crystal & symmetry & system & method & remark & result \\
\hline
romarchite (SnO) & - & interstitial N, chemical potentials referenced to the elemental phases & rev-vdW-DF2 with HSE06 band edges & an unsure finite-size correction; a lower state may be missing; not checked against measurements & E_form (E_F at midgap) 2.00 eV; most stable charge state with the Fermi level at midgap -1 e \\
indium zinc oxide (amorphous, 1 In per 3 Zn) & - & O atom (of a hydroxyl; neighbours Zn at 1.94 Å (which has 4 O), Zn at 1.97 Å (4 O), Zn at 2.09 Å (4 O); H at 1.015 Å; 1.02 Å from the defect) at interstitial H (charge +1; as a hydroxyl; nearest metals Zn at 2.4 Å, Zn at 2.5 Å, Zn at 2.5 Å, Zn at 2.5 Å and In at 2.6 Å) & LAK ΔSCF on r2SCAN geometries & a learned potential made the glass; without the cell's charged background, about 0.2 eV higher per unit of positive charge & O 1s chemical shift in binding energy, referenced to the average of all O sites in the defect-free film 1.76 eV \\
amorphous In-Ga-Zn oxide (In:Ga:Zn = 1:2:1) & - & O atom (neighbours Ga at 1.81 Å (which has 4 O), Ga at 1.92 Å (5 O), In at 2.19 Å (6 O); 1.67 Å from the defect) at an O vacancy (charge +2; the missing O was bonded to 3 Ga; nearest metals Ga at 2.0 Å, Ga at 2.1 Å, Ga at 2.2 Å, Zn at 2.7 Å and Zn at 3.1 Å) & LAK ΔSCF on r2SCAN geometries & not checked against measurements; a learned potential made the glass; without the cell's charged background, about 0.2 eV higher per unit of positive charge & O 1s chemical shift in binding energy, referenced to the average of all O sites in the defect-free film 0.25 eV \\
monoclinic HfO2 & P2_1/c & interstitial Li, +1 charge state, excluding phonon scattering by free carriers, isotropic average & HSE06 (partly with r2SCAN force constants) + T-matrix and Boltzmann transport & the same calculation in r2SCAN missed its lab check on dopants that give free carriers; the defect's scattering is probably a little low; the host's anharmonic force constants fit less well than usual; rough, as an atom is too loosely held to be harmonic & defect concentration giving Δκ_L/κ_L,0 = −10% at 300 K 1.1e+20 cm^-3 \\
bare Co(0001) versus methylated amorphous SiO2 (SiOCH model) with 2.8 Si-CH3 per nm² and 1.4 OH per nm² & - & initial uptake of bis(ethylcyclopentadienyl)ruthenium after the inhibitor 3-hexyne (100 Pa; a full layer wherever it stays), p_precursor = 10 Pa & transition-state theory on r2SCAN+rVV10 (no better than guessing on published processes) & this method missed its lab check on sticking probabilities; first steps on ideal surfaces, not a film's selectivity; one patch of a glass that a learned potential made; the limits are for a further step that takes 1 s or no time; the slab may have a lower form; this approach missed its lab check on selectivity; uptake on Co(0001) is rough; uptake on SiOCH may be too high & lower bound on the base-10 logarithm of the uptake rate on Co(0001) relative to SiOCH at 150 °C -3.0; upper bound on log10 of the uptake-rate ratio, Co(0001) to SiOCH, at 150 °C 1.0 \\
o-HfO2:Zr (Pca2₁, 25% of cations) with the dopants filling successive neighbouring cation planes stacked along [010] & - & 0 GPa, relaxed Hf24Zr8O64 supercell, single domain, 1-axis on the long axis, 3-axis on the polarization vector as defined from cubic fluorite & DFT-PBEsol & not checked against measurements & elastic constant C44 89 GPa; elastic constant C55 91 GPa; elastic constant C66 131 GPa \\
the reaction CH3CHCH* → CH2CHCH* + H* on Si-terminated hexagonal MoSi2(10-11) & - & - & rev-vdW-DF2 & not checked against measurements & reaction energy relative to isolated adsorbed species, without coadsorbate interactions 0.02 eV \\
Nd-doped m-Hf0.5Zr0.5O2 (P21/c), 12.5 cat% Nd, with 3.12% compensating O vacancies & - & cell and ions relaxed to zero stress, single Hf14Zr14Nd4O62 SQS cell & HSE06 on r2SCAN+rVV10 geometries & not checked against measurements; 4f levels left out & calculated energy band gap (counting any defect levels) 5.2 eV \\
Gd/Ge co-doped ZrO2 (12.5/6.25 cat.%, antipolar o-phase, Pbca) with 3.12% of its O sites vacant for charge balance & - & cell and ions relaxed to zero stress, single Zr26Gd4Ge2O62 SQS cell & r2SCAN+rVV10 & not checked against measurements; the polar phase is strongly distorted & relative energy (polar Pca2_1 phase = 0) 4.8 meV per formula unit \\
dissociative ionization of gaseous WH2F by electron impact to give rearranged WH2⁺, neutral F and 2 outgoing electrons & - & - & ωB97M-V//ωB97X-D3(BJ) & not checked against measurements & thermodynamic energy threshold E_thr at 0 K 14.18 eV \\
Zn(C2H5)F* dissociation to Zn(C2H5)* + F* at the (110) surface of molybdenum & - & - & RPBE//rev-vdW-DF2 & no saddle, as the path falls straight to the products; the top lies below the separated reactants or products & E_a along the proposed path (from the adsorbed reactant) -0.60 eV; apparent barrier along the proposed path, referenced to the gas-phase reactant -1.13 eV \\
gaseous Ru(EtCp)(dmpd) & - & dmpd: 2,4-dimethylpentadienyl & ωB97X-D3(BJ) & - & magnitude of the dipole moment 1.03 D \\
Al self-diffusion along the Σ11 (332)[1-10] symmetric tilt grain boundary in fcc Al & - & - & DFT-PBEsol & the same calculation in r2SCAN missed its lab check & Al vacancy formation energy 0.52 eV; Al self-interstitial atom formation energy 0.49 eV \\
pristine Ru(0001) & - & ordered monolayer of the alkyne C8H6 (R-C≡CH → RCC* + ½ H2, R = phenyl), surface density 3.17 molecules per nm², 1 in each cell & optB88-vdW on rev-vdW-DF2 geometries & this kind of calculation missed its lab check; such changes were mostly too negative; noisy by about 0.05 eV & work function shift ΔΦ on coating -1.13 eV \\
bulk ZnO & P63mc & etch reaction ZnO(s) + 2 HCl(g) + 2 NH3(g) → ZnCl2(NH3)2(g) + H2O(g) & rev-vdW-DF2//r2SCAN+rVV10 & only r2SCAN+rVV10 has a lab check's verdict & overall ΔE per removed atom -1.70 eV \\
Se_int inside the layer in free-standing InSe monolayer & - & - & rev-vdW-DF2 & such values missed their lab check & transition level ε(+2/+1) measured from the VBM -0.53 eV; transition level ε(+2/+1) measured down from the CBM 1.99 eV; absolute (+2/+1) transition level (vacuum level = 0) -6.69 eV \\
interface model of orthorhombic HfO2(100) on a-Al2O3 & - & O atom (bonded to 2 Al at 1.92 to 1.96 Å and 2 Hf at 2.03 to 2.75 Å; 0.1 Å into the orthorhombic HfO2 from the interface) in a stack & PBEsol ΔSCF on HSE06 geometries & atoms' shifts narrowly missed their lab check; one small model of the interface & O 1s BE shift (vs. mean line inside orthorhombic HfO2) 0.10 eV; initial-state part of the O 1s shift (relative to the mean line inside the orthorhombic HfO2) -0.22 eV; final-state (screening) part of the O 1s shift (relative to the mean line inside the orthorhombic HfO2) 0.32 eV \\
gaseous HBr & - & name: hydrogen bromide & ωB97M-V//ωB97X-D3(BJ) & - & vertical ionization potential 11.49 eV \\
amorphous InGaZnO4 (cooled at 270 K/ps) & - & Ga atom (bonded to 4 O; 3.55 Å from the defect) at an O vacancy (charge 0; the missing O was bonded to 2 In and 1 Ga; nearest metals Ga at 1.6 Å, In at 1.7 Å, In at 2.5 Å, In at 3.5 Å and In at 3.5 Å) & DFT (r2SCAN) & such values missed their lab check; a learned potential made the glass & gallium-71 quadrupolar coupling C_Q 18.4 MHz; EFG asymmetry parameter η 0.69 \\
indium gallium oxide (amorphous, 3 In per 1 Ga) & - & In atom (with a share of the trapped electrons; neighbours O at 2.11, 2.20, 2.24 and 2.31 Å; nearest metal In at 2.71 Å; 4.65 Å from the defect) at an O vacancy holding one H (charge -1; as H on metal; the missing O was bonded to 2 In and 2 Ga; nearest metals Ga at 2.0 Å, In at 2.2 Å, In at 2.4 Å, Ga at 2.5 Å and Ga at 3.3 Å) & DFT (r2SCAN) & a learned potential made the glass; it may ionize in a larger cell; metals trap two of the electrons, and in HSE06 such forms are almost never as stable as charge +1; includes a lasting rearrangement of the glass & sphere-projected s population difference for the same atom (defective minus defect-free) 0.16 \\
cubic Al1 Ir1 & Pm-3m & free-standing wire, 0.81 nm across and running along [111],, 20 atoms/cell, cell formula Al10Ir10 & PBEsol on rescaled r2SCAN geometries & this method missed its lab check on elements' work functions & work function Φ 4.80 eV \\
F⁺ fragment ion production via e⁻ + BFCl2 → BCl2 + F⁺ + 2e⁻ in the gas phase & - & - & r2SCAN-D4//ωB97X-D3(BJ) & not checked against measurements & thermodynamic energy threshold E_thr at 0 K 24.44 eV \\
initially bare amorphous Al2O3 surface after substitution of 2 Cl for each of 5.4 O atoms per nm² & - & reaction O(surface) + 2 HCl(g) → 2 Cl(surface) + H2O(g), simulation cell with a 1.11 nm² cross-section parallel to the surface & r2SCAN+rVV10 & not checked against measurements; a rebuilt layer, which a real surface needn't reach; one patch of a glass that a learned potential made & coverage-averaged reaction energy, 0 → this coverage -0.82 eV; average reaction energy from 2.7 per nm² to this coverage -0.09 eV \\
entrance complex for the Ir(CO)4 + H2 abstraction channel of the gas-phase H + IrH(CO)4 reaction & - & spin doublet & ωB97X-D3(BJ) & - & Ir-H bond length (bond that breaks during the reaction) 1.62 angstrom; Mayer bond order of the reaction's scissile Ir–H bond 0.75; hydrogen–hydrogen distance for the bond formed by the reaction 3.19 angstrom; H–H Mayer bond order (bond formed in the reaction) 0.00 \\
wurtzite CoO(0001) with 5.7 bridging OH per nm² (a model of cobalt's native oxide) & - & reaction O-H* + Ru(tmm)(CO)3 → O-Ru(CO)3(tmm·H)* (Ru(tmm)(CO)3 = tricarbonyl(trimethylenemethane)ruthenium), 1.40 nm² cell, gas at 10 Pa & transition-state theory on optB88-vdW//r2SCAN+rVV10 & r2SCAN+rVV10 missed its lab check on sticking probabilities; the product can fall back, so it assumes a further step that takes 1 s; the saddle may be that of another motion; this method nearly closes the oxide's gap; with estimated vibrations & log10 of the net rate per site in s⁻¹ at 150 °C, ignoring competing reactions -6.8; log10 of the net rate per site in s⁻¹ at 250 °C, ignoring competing reactions -8.2; log10 of the net rate per site in s⁻¹ at 350 °C, ignoring competing reactions -9.0; log10 of the net rate per site in s⁻¹ at 450 °C, ignoring competing reactions -9.7 \\
Sn_Ru at the Σ5 (310)[001] STGB of CsCl-type RuAl & - & optimal segregation site, A = 0.84 nm² per solute atom & DFT (r2SCAN) & - & nearest Al neighbor distance of the Sn solute 2.55 angstrom; nearest Ru neighbor distance of the Sn solute 2.58 angstrom; Sn solute charge from Bader analysis -0.01 e; atomic magnetic moment of the Sn solute, Hirshfeld partitioning 0.00 μB; site volume of the Sn solute from Voronoi tessellation 17.1 Å^3 \\
ZB AlN:Ca,O (4.17% of cations replaced by Ca, 4.17% of anions by O) & - & cell and ions relaxed to zero stress, single Al46Ca2N46O2 SQS cell & DFT-PBEsol & not checked against measurements & a 4.406 angstrom \\
scission of surface-bound CNH into surface-bound NH and a carbon adatom on the Ni/Si termination of NiSi(111) & - & - & RPBE//rev-vdW-DF2 & - & activation energy from the adsorbed reactant 1.49 eV \\
(10-10) surface of AlN with one NH2 group bonded to each outermost aluminum and one hydrogen atom to each outermost nitrogen & - & band of the Al-N stretch of NH2 bonded to Al (mixed with the motion of the slab's own bonds; the lower in wavenumber of 2 such; 2 modes per cell) at the reacting site before the step N-H* + MoO2Cl2 → N-MoO2Cl* + HCl, cell covering 0.9 square nanometres & r2SCAN+rVV10 & - & intensity-weighted mean harmonic frequency 714 1/cm; harmonic vibrational frequency upon H-to-D isotopic substitution 692 1/cm \\
gallium zinc oxide (amorphous, 5 Ga per 1 Zn) & - & Ga atom (bonded to 5 O; 3.17 Å from the defect) at interstitial H (charge -1; as a hydroxyl; nearest metals Ga at 2.3 Å, Zn at 2.8 Å, Ga at 3.0 Å, Ga at 3.1 Å and Ga at 3.1 Å) & DFT (r2SCAN) & not checked against measurements; a learned potential made the glass; metals trap two of the electrons, and in HSE06 such forms are almost never as stable as charge +1; without the cell's charged background, about 0.2 eV higher per unit of positive charge; with the core hole its sign may differ & initial-state chemical shift of the Ga 1s binding energy from its mean in the defect-free film 0.07 eV; change in the atom's initial-state Ga 1s binding energy on introducing the defect 0.04 eV \\
aqueous-phase reaction of OH⁻ with Si(OH)F2-SiH3 (Si cluster model) that breaks the Si-Si bond & - & 3 additional explicit water molecules, 1 M etchant, associative mechanism & ωB97M-V/C-PCM//B3LYP-D4 & this method missed its lab check; the change with temperature is unreliable & log10 k (Eyring, per bond, k in s⁻¹, 80 °C, 1 M etchant) 5.8 \\
otherwise clean silicon (001)-(2×1) surface & - & reaction H* + H* → H2(g) (recombinative desorption) at facing atoms of two dimer rows (Si-H and Si-H), cell cross-section 2.36 nm² parallel to the surface & HSE06-D3(BJ)//r2SCAN+rVV10 & not checked against measurements; a bare dimer is flat rather than buckled in some state; a state with two lone dangling bonds may have a lower, spin-polarized form; its electronic state is in doubt & reaction energy, final state = products on the surface before desorption 2.05 eV \\